Relaxed structures from a DFT study of a Si vacancy near the interface of HfO2/SiO2 on Si(110)

They can include metastable forms and reference structures, such as a clean host or a free molecule. Learned potentials proposed many of the starting structures, and made any amorphous part.

A periodic cell (H4Hf34O130Si121, charge -1, net moment 1 μB), relaxed in r2SCAN:
289
Lattice="10.8885 0 0 0 11.549 0 -0.6497 0.8591 35.8661" pbc="T T T"
Si 2.595 5.826 0.098
Si 8.093 5.974 0.28
Si 1.29 7.81 0.347
Si 6.817 7.968 0.261
Si 2.564 9.827 0.266
Si 6.808 3.942 0.364
Si 8.055 9.983 0.397
Si 2.659 2.111 0.494
Si 8.171 2.053 0.544
Si 1.232 3.96 0.525
Si 1.285 0.218 0.571
Si 6.606 0.337 0.558
Si 3.869 5.978 2.063
Si 5.329 7.85 2.119
Si 5.347 4.131 2.227
Si 3.943 9.769 2.217
Si 9.423 5.954 2.286
Si 5.22 0.19 2.393
Si 9.505 2.107 2.444
Si 4.002 2.188 2.388
Si 10.814 4.057 2.445
Si 0.082 7.767 2.419
Si 9.476 9.742 2.35
Si 10.796 0.141 2.454
Si 6.605 7.885 4.125
Si 6.684 0.189 4.229
Si 7.985 2.155 4.246
Si 6.627 4.114 4.192
Si 8.028 6.002 4.193
Si 2.623 9.73 4.207
Si 8.02 9.78 4.21
Si 1.276 0.137 4.299
Si 2.572 2.127 4.255
Si 1.257 4.064 4.359
Si 1.516 7.654 4.418
Si 3.548 6.167 5.912
Si 5.103 4.224 6.007
Si 5.201 7.89 6.038
Si 10.719 0.194 6.142
Si 5.307 0.255 6.138
Si 3.936 2.184 6.145
Si 9.368 5.998 6.133
Si 9.382 9.794 6.134
Si 3.965 9.878 6.132
Si 9.349 2.136 6.174
Si 10.717 4.063 6.219
Si -0.091 7.877 6.153
Si 1.208 0.222 8.024
Si 6.519 4.131 7.964
Si 7.954 6.006 8.014
Si 6.554 7.895 7.983
Si 7.955 9.807 8.036
Si 6.628 0.228 8.064
Si 2.556 2.162 8.06
Si 7.928 2.19 8.063
Si 1.189 4.082 8.146
Si 2.536 6.014 8.066
Si 1.189 7.942 8.115
Si 2.572 9.851 8.059
Si 10.643 11.768 9.842
Si 9.368 6.023 9.899
Si 5.222 7.909 9.935
Si 3.871 2.163 10.012
Si 9.343 2.173 9.985
Si 5.277 4.062 9.973
Si 3.884 5.962 10.023
Si 10.698 7.955 9.996
Si 9.301 9.846 9.974
Si 3.888 9.855 10.03
Si 5.251 11.777 9.979
Si 10.69 4.103 10.063
Si 1.073 11.766 11.734
Si 2.334 2.195 11.84
Si 6.813 4.048 11.793
Si 8.055 6.02 11.802
Si 6.669 7.903 11.773
Si 1.209 7.895 11.886
Si 7.994 9.853 11.946
Si 6.635 11.801 11.87
Si 8.078 2.088 11.977
Si 2.513 5.968 11.984
Si 2.482 9.877 11.962
Si 0.995 4.097 12.12
Si 5.329 4.12 13.522
Si 5.113 0.465 13.622
Si 3.786 2.364 13.599
Si 5.345 8.029 13.669
Si 4.057 9.949 13.743
Si -0.159 11.731 13.699
Si 4.029 6.03 13.803
Si 9.253 6.019 13.809
Si -0.1 7.806 13.792
Si 9.459 9.708 13.84
Si 9.198 1.921 14.109
Si 10.421 4.013 14.151
O 1.211 11.861 14.675
H 5.806 0.73 14.887
H 8.266 6.236 14.906
O 6.322 8.354 14.958
O 3.243 2.804 15.136
O 5.597 3.969 15.198
O 0.814 7.828 15.2
O 3.474 5.501 15.306
O 8.73 9.356 15.293
O 8.217 1.492 15.403
O 3.819 9.724 15.378
O 0.238 4.245 15.664
Si 4.073 4.052 15.843
Si 7.245 9.242 15.93
O 6.814 10.801 16.122
Si 1.224 11.553 16.248
O 0.396 10.173 16.42
Si 7.59 0.597 16.623
Si 0.896 8.641 16.582
Si 3.417 9.93 16.905
O 2.667 11.371 16.947
O 0.479 1.178 17.01
Si -0.141 4.518 17.197
O 2.389 8.7 17.213
O 4.025 3.937 17.439
O 9.394 5.408 17.36
O 7.163 8.498 17.352
O 6.51 1.429 17.531
O 8.764 11.665 17.644
O -0.076 8.025 17.69
O 1.053 5.267 18.005
O 10.4 3.191 18.052
O 4.508 9.939 18.107
Si 0.458 1.947 18.405
O 7.037 5.892 18.646
Si 8.628 5.769 18.713
O 1.92 2.328 19.014
Si 6.499 1.812 19.112
O 8.964 7.343 19.178
Hf 6.836 7.948 19.18
Si 10.465 8.013 19.245
O 7.297 3.175 19.347
Hf 3.637 3.725 19.35
Hf 9.107 11.147 19.495
O -0.123 1.025 19.645
Si 1.24 5.557 19.611
O 4.757 7.914 19.667
Si 4.21 9.491 19.658
O 4.99 2.067 19.755
O 2.826 5.59 19.853
O 7.701 9.635 19.881
O 7.246 0.624 19.978
O 0.573 6.996 20.002
O 10.367 9.455 19.975
O 8.985 4.998 20.095
O 2.716 9.809 20.134
O 0.568 4.379 20.486
O 5.011 4.788 20.504
Hf 6.986 4.561 20.731
O 5.216 10.131 20.751
O 6.689 6.729 21.02
Hf 1.602 1.475 21.076
O 2.985 2.967 21.146
Hf 4.478 6.646 21.422
O 9.025 11.302 21.537
Hf 6.902 10.771 21.608
O 3.168 12.037 21.791
Hf 10.086 4.677 21.93
Hf 4.579 2.113 21.989
O 3.077 7.971 22.021
O 0.714 11.206 21.994
O 6.38 3.067 22.061
O 9.537 7.446 22.095
Hf 2.48 10.004 22.147
Hf 9.985 9.438 22.231
O 8.062 5.032 22.538
O 7.789 9.216 22.596
O 5.649 12.014 22.63
O 9.442 2.886 22.684
O 1.01 2.168 22.833
O 3.395 5.58 22.804
Hf 7.723 7.132 22.819
O 0.514 5.554 23.002
O 0.937 8.787 22.951
O 5.595 7.412 23.112
Hf 10.13 0.887 23.232
Hf 1.777 6.985 23.461
O 3.749 2.896 23.732
Hf 7.572 2.923 23.749
O 3.778 10.022 23.766
O 8.226 0.989 23.888
O 9.785 10.497 23.892
O 5.974 4.688 24.448
Hf 4.007 4.84 24.546
Hf 4.872 8.496 24.639
O 6.284 10.125 24.625
Hf 4.972 11.682 24.585
O 6.042 1.885 24.792
Hf 1.904 2.294 24.753
O 8.33 6.738 24.758
O 3.326 7.126 24.839
O 0.18 1.148 25.013
O 3.131 0.768 25.261
O 2.075 4.277 25.278
O 0.685 6.81 25.366
Hf 8.274 10.532 25.408
O 7.956 3.525 25.647
Hf 7.147 5.45 26.021
O 5.858 7.084 26.007
O 9.724 9.219 26
Hf 9.797 7.338 26.128
O 8.864 12.023 26.485
O 4.512 9.238 26.623
O 5.283 11.805 26.643
Hf 6.441 2.345 26.741
O 3.888 5.416 26.659
Hf 1.744 5.676 26.819
O 1.596 2.041 26.888
Hf -0.111 12.058 27.049
O 7.37 9.803 27.058
O 4.396 2.564 27.182
O 8.575 6.139 27.335
Hf 3.259 0.789 27.421
O 6.223 4.278 27.404
O 1.732 10.837 27.374
Hf 4.466 7.334 27.484
O 0.14 4.659 27.563
O 2.452 7.545 27.619
Hf 5.746 10.195 27.943
O -0.118 7.403 27.985
Hf 1.117 9.042 28.262
Hf 4.394 4.168 28.437
O -0.438 1.745 28.481
O 6.801 1.673 28.53
O 2.456 4.545 28.482
O 10.365 10.431 28.463
Hf 1.034 3.03 28.708
Hf 9.767 5.664 28.989
O 4.902 6.045 29.044
O 5.394 8.484 28.952
O 4.299 11.429 29.018
O 2.635 1.819 29.262
O 7.996 11.276 29.6
O 8.255 4.599 29.724
Si 9.461 10.61 29.81
Si 7.298 1.15 29.963
O 0.183 4.329 30.117
O 1.734 8.998 30.066
O 4.68 3.277 30.321
O 9.133 9.147 30.309
Hf 4.102 1.125 30.61
O 8.348 2.163 30.627
O 9.732 6.736 30.646
Hf 5.362 7.185 30.669
O -0.536 11.453 30.849
O 6.029 0.891 30.919
Si 8.18 3.716 31.072
O 7.22 7.502 31.122
Si 8.782 7.889 31.242
O 3.984 8.378 31.348
Si 2.388 8.46 31.471
O 0.426 2.271 31.573
Si 0.061 3.859 31.686
Si 5.196 4.009 31.734
O 4.821 5.557 31.725
O 1.781 6.997 31.799
O 6.797 3.88 31.875
Si -0.236 0.864 32.1
O 9.403 4.052 32.103
O 3.289 11.716 32.105
O 1.137 4.61 32.613
O 1.995 9.45 32.673
O 4.462 3.028 32.82
O 9.065 8.35 32.766
O 9.298 1.117 32.934
Si 1.32 6.161 33.107
Si 2.274 10.976 33.135
O 0.853 11.728 33.051
O -0.144 6.593 33.603
Si 9.638 7.645 34.095
O 2.353 6.379 34.336
Si 9.049 1.17 34.529
Si 4.444 2.988 34.466
O 2.743 10.925 34.688
O 8.464 6.829 34.846
O 8.21 2.495 34.941
O 5.211 4.35 34.923
H 5.309 8.83 34.902
O 5.16 1.627 35.002
O 2.905 2.985 34.953
O 8.328 11.331 34.965
O -0.58 8.75 35.068
O -0.388 1.323 35.184
H -0.395 4.602 35.282

A periodic cell (H4Hf34O130Si121), relaxed in r2SCAN:
289
Lattice="10.8885 0 0 0 11.549 0 -0.6497 0.8591 35.8661" pbc="T T T"
Si 2.486 5.948 0.102
Si 6.824 8.078 0.245
Si 2.556 9.946 0.226
Si 8.099 6.072 0.318
Si 1.209 7.972 0.269
Si 6.771 4.081 0.419
Si 7.993 10.145 0.366
Si 2.652 2.224 0.527
Si 1.276 0.332 0.567
Si 6.613 0.496 0.6
Si 8.213 2.212 0.618
Si 1.216 4.066 0.638
Si 3.909 6.15 2.008
Si 5.357 7.995 2.111
Si 10.767 7.993 2.239
Si 3.941 9.891 2.181
Si 5.304 4.212 2.322
Si 9.433 6.031 2.316
Si 9.358 9.926 2.307
Si 5.229 0.294 2.421
Si 3.975 2.268 2.437
Si 10.791 0.26 2.454
Si 9.607 2.291 2.516
Si 0.103 4.265 2.67
Si 1.287 7.917 4.089
Si 6.585 7.877 4.136
Si 6.66 4.107 4.237
Si 8.034 6.017 4.212
Si 2.615 9.831 4.151
Si 7.988 9.794 4.222
Si 1.266 0.236 4.301
Si 6.688 0.212 4.254
Si 2.599 2.208 4.336
Si 8.029 2.167 4.263
Si 1.557 4.323 4.645
Si 3.582 5.685 5.982
Si 5.077 7.687 5.965
Si 10.731 0.163 6.15
Si 5.252 3.999 6.132
Si 9.389 5.963 6.141
Si -0.053 7.824 6.075
Si 3.935 9.741 6.101
Si 9.4 9.755 6.109
Si 3.974 2.035 6.205
Si 9.393 2.119 6.191
Si 5.318 11.659 6.157
Si 10.767 4.048 6.287
Si 6.499 7.773 7.928
Si 7.977 5.941 8.026
Si 1.234 7.843 8.05
Si 7.948 9.685 8.004
Si 2.583 9.769 8.048
Si 1.219 11.688 8.033
Si 2.569 2.074 8.101
Si 7.993 2.086 8.099
Si 6.619 4.014 8.056
Si 2.545 5.874 8.106
Si 6.659 11.681 8.066
Si 1.177 3.981 8.239
Si 10.655 11.657 9.849
Si 9.386 5.948 9.911
Si 5.233 7.826 9.925
Si 9.307 9.731 9.949
Si 3.896 2.076 10.038
Si 9.373 2.062 10.025
Si 5.305 3.974 10.013
Si 3.911 5.873 10.044
Si -0.152 7.861 9.954
Si 3.902 9.772 10.021
Si 5.278 11.688 9.982
Si 10.682 4.011 10.127
Si 1.087 11.675 11.736
Si 6.845 3.97 11.818
Si 8.072 5.952 11.812
Si 6.68 7.826 11.764
Si 2.344 2.11 11.851
Si 1.226 7.818 11.868
Si 8.017 9.764 11.937
Si 6.653 11.711 11.876
Si 8.09 1.999 11.995
Si 2.53 5.892 11.994
Si 2.501 9.795 11.957
Si 1.014 4.02 12.155
Si 5.349 4.047 13.531
Si 5.124 0.387 13.619
Si 3.802 2.29 13.605
Si 5.362 7.964 13.667
Si 4.069 9.874 13.745
Si -0.145 11.67 13.701
Si 4.054 5.962 13.806
Si 9.274 5.958 13.816
Si -0.081 7.746 13.789
Si 9.48 9.646 13.838
Si 9.212 1.858 14.12
Si 10.437 3.951 14.169
O 1.229 11.818 14.662
H 5.822 0.649 14.879
H 8.282 6.175 14.908
O 6.353 8.306 14.935
O 3.257 2.736 15.135
O 5.609 3.899 15.202
O 0.838 7.782 15.19
O 3.486 5.432 15.297
O 8.747 9.302 15.284
O 8.218 1.445 15.398
O 3.832 9.651 15.374
O 0.252 4.199 15.67
Si 4.083 3.985 15.848
Si 7.262 9.193 15.926
O 6.831 10.752 16.115
Si 1.243 11.514 16.238
O 0.414 10.133 16.396
Si 7.595 0.553 16.627
Si 0.907 8.6 16.576
Si 3.43 9.882 16.901
O 2.691 11.328 16.923
O 0.5 1.141 16.997
Si -0.134 4.482 17.204
O 2.397 8.658 17.213
O 7.17 8.446 17.339
O 4.032 3.885 17.438
O 9.401 5.372 17.353
O 6.512 1.388 17.524
O 8.779 11.631 17.634
O -0.077 7.995 17.677
O 10.406 3.15 18.047
O 1.06 5.237 18.001
O 4.521 9.903 18.098
Si 0.471 1.909 18.396
O 7.042 5.863 18.638
Si 8.633 5.74 18.706
O 1.929 2.297 19.007
Si 6.5 1.788 19.105
O 8.969 7.315 19.169
Hf 6.84 7.919 19.179
Si 10.467 7.989 19.236
O 7.295 3.154 19.332
Hf 3.641 3.703 19.355
Hf 9.112 11.122 19.492
O -0.112 0.989 19.633
Si 1.248 5.537 19.607
O 4.762 7.893 19.664
Si 4.214 9.47 19.654
O 4.993 2.044 19.752
O 2.835 5.574 19.844
O 7.701 9.612 19.865
O 7.25 0.601 19.968
O 0.581 6.977 19.991
O 10.37 9.433 19.962
O 8.992 4.971 20.087
O 2.719 9.795 20.12
O 0.577 4.359 20.481
O 5.015 4.764 20.504
Hf 6.992 4.538 20.723
O 5.215 10.114 20.746
O 6.694 6.705 21.008
Hf 1.605 1.455 21.07
O 2.986 2.951 21.142
Hf 4.481 6.628 21.415
O 9.026 11.286 21.529
Hf 6.901 10.754 21.599
O 3.172 12.024 21.785
Hf 10.094 4.656 21.923
Hf 4.584 2.102 21.985
O 3.08 7.959 22.012
O 0.717 11.193 21.987
O 6.389 3.049 22.055
O 9.543 7.433 22.08
Hf 2.485 9.991 22.136
Hf 9.987 9.423 22.222
O 8.072 5.016 22.534
O 7.788 9.197 22.576
O 5.655 12.004 22.622
O 9.443 2.865 22.673
O 1.01 2.157 22.824
O 3.393 5.57 22.798
Hf 7.729 7.12 22.804
O 0.939 8.777 22.941
O 0.515 5.542 22.996
O 5.598 7.402 23.095
Hf 10.133 0.872 23.225
Hf 1.776 6.977 23.451
O 3.749 2.891 23.724
Hf 7.58 2.915 23.743
O 3.784 10.021 23.752
O 8.234 0.977 23.9
O 9.776 10.479 23.883
O 5.977 4.696 24.435
Hf 4.01 4.832 24.536
Hf 4.878 8.493 24.615
O 6.293 10.128 24.615
Hf 4.976 11.678 24.574
Hf 1.9 2.295 24.739
O 8.33 6.767 24.748
O 6.043 1.887 24.778
O 3.325 7.128 24.831
O 0.178 1.138 25.006
O 3.131 0.77 25.252
O 2.07 4.281 25.264
O 0.674 6.823 25.356
Hf 8.281 10.552 25.407
O 7.955 3.532 25.64
Hf 7.149 5.463 26.004
O 5.856 7.092 25.994
O 9.755 9.264 26.026
Hf 9.794 7.375 26.117
O 8.851 12.044 26.498
O 3.882 5.424 26.645
O 4.51 9.251 26.595
O 5.291 11.823 26.634
Hf 6.439 2.362 26.726
Hf 1.742 5.688 26.795
O 1.587 2.054 26.874
O 7.372 9.799 27.048
Hf -0.119 12.075 27.049
O 4.388 2.583 27.157
O 8.577 6.161 27.316
Hf 3.254 0.805 27.398
O 6.215 4.3 27.386
O 1.725 10.854 27.366
O 0.137 4.674 27.549
Hf 4.451 7.347 27.458
O 2.439 7.562 27.604
Hf 5.741 10.205 27.914
O -0.128 7.427 27.979
Hf 1.106 9.064 28.249
Hf 4.389 4.182 28.419
O 6.768 1.733 28.541
O -0.438 1.765 28.486
O 2.453 4.567 28.466
O -0.517 10.471 28.488
Hf 1.029 3.056 28.69
O 5.358 8.507 28.935
Hf 9.769 5.692 28.961
O 4.883 6.064 29.028
O 4.296 11.443 28.999
O 2.638 1.849 29.236
O 7.983 11.325 29.576
O 8.258 4.628 29.7
Si 9.439 10.651 29.811
Si 7.282 1.192 29.958
O 0.198 4.374 30.109
O 1.719 9.025 30.061
O 4.656 3.305 30.333
O 9.088 9.184 30.289
Hf 4.098 1.149 30.569
O 8.335 2.201 30.628
O 9.73 6.77 30.624
Hf 5.331 7.223 30.638
O 6.02 0.924 30.925
O 10.294 11.486 30.893
Si 8.172 3.76 31.053
O 7.196 7.502 31.071
Si 8.751 7.906 31.192
O 3.968 8.422 31.358
Si 2.374 8.515 31.47
O 0.421 2.321 31.568
Si 0.056 3.911 31.673
Si 5.185 4.065 31.722
O 4.796 5.607 31.713
O 1.759 7.059 31.834
O 6.788 3.937 31.856
Si -0.267 0.933 32.105
O 9.396 4.104 32.086
O 3.25 11.796 32.082
O 1.115 4.663 32.633
O 9.003 8.358 32.727
O 1.976 9.52 32.664
O 4.464 3.145 32.867
O 9.283 1.254 32.952
Si 1.288 6.214 33.121
Si 2.244 11.052 33.107
O 0.813 11.792 33.072
O -0.177 6.625 33.636
Si 9.608 7.709 34.055
O 2.299 6.46 34.381
Si 9.033 1.326 34.539
Si 4.437 3.141 34.496
O 2.741 11.018 34.661
O 8.462 6.928 34.888
O -0.59 8.883 34.935
H 5.326 8.87 34.882
O 8.206 2.655 34.995
O 2.9 3.137 34.998
O 5.197 4.503 34.975
O 8.302 11.488 34.969
O 5.169 1.805 35.067
O -0.404 1.468 35.198
H -0.525 4.725 35.506

A periodic cell (H4Hf34O130Si121, charge +1, net moment 1 μB), relaxed in r2SCAN:
289
Lattice="10.8885 0 0 0 11.549 0 -0.6497 0.8591 35.8661" pbc="T T T"
Si 2.51 5.893 0.043
Si 6.826 8.05 0.243
Si 2.568 9.92 0.212
Si 8.102 6.042 0.287
Si 1.25 7.936 0.265
Si 6.83 4.021 0.36
Si 8.005 10.105 0.366
Si 2.658 2.192 0.498
Si 1.284 0.298 0.556
Si 6.612 0.466 0.589
Si 8.235 2.164 0.577
Si 1.217 4.03 0.601
Si 4.121 6.016 1.783
Si 5.372 7.973 2.121
Si 10.778 7.936 2.244
Si 3.921 9.845 2.184
Si 5.406 4.104 2.269
Si 9.41 6.004 2.304
Si 9.378 9.916 2.322
Si 5.223 0.25 2.416
Si 3.978 2.233 2.41
Si 10.809 0.248 2.453
Si 9.597 2.263 2.496
Si 0.082 4.238 2.618
Si 6.589 7.876 4.146
Si 6.681 0.214 4.249
Si 6.671 4.098 4.24
Si 8.031 6.013 4.213
Si 1.026 8.163 4.244
Si 7.989 9.795 4.226
Si 2.616 9.855 4.181
Si 1.259 0.275 4.316
Si 2.611 2.242 4.319
Si 8.037 2.16 4.261
Si 1.515 4.353 4.586
Si 3.613 5.757 5.998
Si 5.097 7.733 5.984
Si 5.246 4.027 6.123
Si 3.93 9.773 6.132
Si 10.728 0.203 6.169
Si 3.962 2.071 6.203
Si 9.389 2.158 6.193
Si 9.346 5.978 6.163
Si 10.719 7.884 6.209
Si 9.337 9.836 6.155
Si 5.313 11.691 6.159
Si 10.768 4.092 6.278
Si 6.492 7.812 7.956
Si 2.562 2.106 8.104
Si 7.984 2.124 8.103
Si 6.594 4.045 8.064
Si 2.528 5.912 8.103
Si 7.952 5.966 8.053
Si 1.221 7.887 8.105
Si 7.913 9.739 8.052
Si 2.574 9.806 8.074
Si 1.21 11.723 8.052
Si 6.631 11.732 8.083
Si 1.169 4.013 8.235
Si 9.374 5.977 9.927
Si 5.217 7.859 9.941
Si 10.641 11.692 9.863
Si 3.875 2.111 10.05
Si 9.359 2.098 10.035
Si 5.286 4.003 10.021
Si -0.172 7.895 9.993
Si 3.892 9.807 10.046
Si 9.291 9.771 9.979
Si 5.259 11.73 10.004
Si 10.674 4.043 10.129
Si 3.896 5.907 10.05
Si 1.073 11.705 11.75
Si 6.83 4 11.825
Si 8.059 5.979 11.827
Si 6.67 7.856 11.774
Si 2.323 2.142 11.858
Si 1.216 7.849 11.893
Si 6.64 11.745 11.896
Si 8.079 2.032 12.007
Si 2.514 5.92 12.001
Si 2.489 9.828 11.979
Si 8.002 9.797 11.963
Si 0.996 4.052 12.164
Si 5.33 4.076 13.535
Si 5.108 0.423 13.638
Si 3.783 2.322 13.609
Si 5.352 7.991 13.676
Si -0.156 11.698 13.717
Si 4.041 5.992 13.814
Si 9.255 5.985 13.834
Si -0.091 7.766 13.81
Si 4.065 9.905 13.765
Si 9.475 9.67 13.862
Si 9.201 1.884 14.137
Si 10.42 3.979 14.184
O 1.225 11.848 14.662
H 5.803 0.702 14.896
H 8.255 6.206 14.916
O 6.357 8.322 14.928
O 3.236 2.771 15.131
O 5.591 3.924 15.2
O 0.838 7.79 15.197
O 3.473 5.461 15.298
O 8.743 9.315 15.3
O 8.203 1.463 15.399
O 3.837 9.663 15.386
O 0.251 4.222 15.669
Si 4.067 4.013 15.857
Si 7.253 9.21 15.937
O 6.821 10.771 16.096
Si 1.242 11.531 16.241
O 0.418 10.145 16.376
Si 7.587 0.563 16.633
Si 0.907 8.614 16.583
Si 3.429 9.899 16.916
O 2.691 11.346 16.918
O 0.491 1.151 16.998
Si -0.133 4.499 17.21
O 2.395 8.675 17.218
O 9.4 5.386 17.349
O 7.153 8.462 17.343
O 4.02 3.903 17.44
O 6.503 1.395 17.526
O 8.773 11.632 17.627
O -0.084 8.015 17.677
O 10.407 3.163 18.042
O 1.063 5.255 17.999
O 4.52 9.92 18.107
Si 0.467 1.919 18.401
O 7.04 5.872 18.631
Si 8.63 5.748 18.704
O 1.926 2.301 19.006
Si 6.495 1.792 19.11
O 8.967 7.323 19.167
Hf 6.836 7.923 19.189
Si 10.464 7.998 19.238
O 7.293 3.157 19.328
Hf 3.638 3.711 19.365
Hf 9.107 11.127 19.494
O -0.12 0.997 19.632
Si 1.25 5.551 19.607
O 4.759 7.897 19.661
Si 4.215 9.474 19.663
O 4.989 2.048 19.752
O 2.836 5.583 19.846
O 7.7 9.616 19.867
O 7.246 0.604 19.968
O 0.585 6.991 19.987
O 10.368 9.442 19.962
O 8.991 4.975 20.082
O 2.719 9.799 20.124
O 0.576 4.37 20.474
O 5.016 4.767 20.505
Hf 6.993 4.539 20.723
O 5.219 10.11 20.756
O 6.696 6.709 21.006
Hf 1.607 1.451 21.069
O 2.984 2.952 21.143
Hf 4.48 6.63 21.418
O 9.026 11.288 21.528
Hf 6.905 10.755 21.607
O 3.174 12.024 21.789
Hf 10.094 4.658 21.922
Hf 4.585 2.101 21.985
O 3.082 7.959 22.015
O 0.717 11.193 21.985
O 6.39 3.048 22.051
O 9.545 7.431 22.076
Hf 2.485 9.99 22.142
Hf 9.991 9.422 22.222
O 8.072 5.017 22.529
O 7.794 9.197 22.581
O 5.656 12.005 22.621
O 9.443 2.866 22.67
O 1.01 2.157 22.819
O 3.395 5.568 22.795
Hf 7.733 7.118 22.806
O 0.94 8.775 22.943
O 0.516 5.54 22.996
O 5.601 7.397 23.096
Hf 10.133 0.873 23.222
Hf 1.778 6.974 23.453
O 3.753 2.889 23.722
Hf 7.58 2.911 23.739
O 3.785 10.015 23.756
O 8.232 0.972 23.891
O 9.782 10.48 23.882
O 5.984 4.687 24.433
Hf 4.016 4.83 24.532
Hf 4.879 8.487 24.616
O 6.294 10.12 24.61
Hf 4.979 11.673 24.571
Hf 1.905 2.292 24.732
O 8.337 6.755 24.748
O 6.045 1.882 24.78
O 3.328 7.117 24.834
O 0.181 1.138 25.002
O 3.135 0.764 25.245
O 2.077 4.276 25.264
O 0.68 6.818 25.358
Hf 8.283 10.541 25.398
O 7.963 3.522 25.637
Hf 7.156 5.451 26.001
O 5.863 7.08 25.993
O 9.758 9.253 26.016
Hf 9.798 7.366 26.116
O 8.852 12.034 26.49
O 3.891 5.414 26.646
O 4.517 9.236 26.6
O 5.293 11.806 26.63
Hf 6.452 2.348 26.724
Hf 1.75 5.683 26.792
O 1.595 2.042 26.866
O 7.38 9.787 27.043
Hf -0.117 12.06 27.036
O 4.398 2.566 27.158
O 8.581 6.15 27.321
Hf 3.26 0.79 27.388
O 6.225 4.284 27.384
O 1.731 10.841 27.357
O 0.141 4.665 27.544
Hf 4.465 7.334 27.459
O 2.452 7.552 27.608
Hf 5.752 10.192 27.91
O -0.119 7.414 27.981
Hf 1.12 9.051 28.24
Hf 4.394 4.17 28.407
O -0.428 1.744 28.48
O 6.777 1.703 28.536
O 2.457 4.559 28.465
O -0.514 10.448 28.468
Hf 1.039 3.04 28.666
O 5.379 8.492 28.939
Hf 9.777 5.675 28.953
O 4.901 6.047 29.029
O 4.3 11.425 28.995
O 2.643 1.834 29.233
O 7.99 11.298 29.584
O 8.264 4.611 29.703
Si 9.449 10.622 29.793
Si 7.289 1.168 29.955
O 0.195 4.334 30.103
O 1.733 9.028 30.059
O 4.668 3.286 30.32
O 9.102 9.155 30.276
Hf 4.104 1.13 30.556
O 8.344 2.176 30.627
O 9.745 6.74 30.634
Hf 5.352 7.204 30.632
O 6.026 0.907 30.923
O 10.321 11.449 30.872
Si 8.179 3.736 31.048
O 7.213 7.485 31.1
Si 8.77 7.884 31.188
O 3.981 8.392 31.357
Si 2.388 8.495 31.454
O 0.432 2.284 31.588
Si 0.057 3.871 31.662
Si 5.196 4.044 31.704
O 4.808 5.585 31.714
O 1.759 7.038 31.803
O 6.797 3.91 31.859
Si -0.249 0.886 32.088
O 9.401 4.068 32.09
O 3.261 11.771 32.081
O 1.116 4.633 32.619
O 9.044 8.356 32.722
O 2.001 9.479 32.675
O 4.471 3.111 32.846
O 9.29 1.179 32.934
Si 1.298 6.184 33.08
Si 2.258 11.018 33.094
O 0.82 11.743 33.072
O -0.147 6.61 33.649
Si 9.629 7.691 34.045
O 2.324 6.417 34.339
Si 9.043 1.255 34.512
Si 4.445 3.103 34.466
O 2.754 10.992 34.66
O 8.475 6.912 34.873
H 5.308 8.874 34.895
O 8.219 2.583 34.968
O 2.91 3.103 34.98
O 5.205 4.463 34.955
O -0.582 8.843 34.973
O 8.303 11.425 34.963
O 5.171 1.767 35.058
O -0.406 1.401 35.197
H -0.513 4.693 35.457
